Computed values

Q: What does ωB97M-V/SMD//B3LYP-D4 with no outer waters give for the [WO2F3(OH)]³⁻ trianion in the aqueous phase (distorted octahedral, doublet)?
A: The smallest W–F Wiberg bond index (WBI) is 0.34, the max. WBI(W–F) is 0.41, the minimum W=O Wiberg bond order is 1.30, the largest Wiberg bond order between W and an oxo ligand is 1.41 and the W–OH Wiberg bond index is 0.59.